Calculations on Lu substituting for Y in Ga9ScY2 (space group P4/mmm, no. 123) (site fraction 1/4) with GGA-PBEsol yield a unit-cell parameter a of 4.140 Å, a c of 12.46 Å, an average distance from the impurity site to the 12 nearest atoms of 2.936 Å and a change in cell volume per atom of -0.946 %.
With MACE-MPA-0 (machine-learned potential), we obtain for B substituting for Al (site 1 of 2) in Al2In5Sb7 (space group Cm, no. 8) (site fraction 1/6) a substitution energy E_sub of 2.12 eV.
Calculations on a neutral Sr interstitial in In12ScSr3 (space group P4/mmm, no. 123) (32-atom simulation cell) with DFT-LDA yield a density of states N(E) averaged over approximately EF ± 0.4 eV of 0.520 states/eV per atom.
With r²SCAN, we obtain for zinc metagermanate (100) (space group Pnma, no. 62) (film thickness 7.6 Å) an electron affinity χ of 4.84 eV.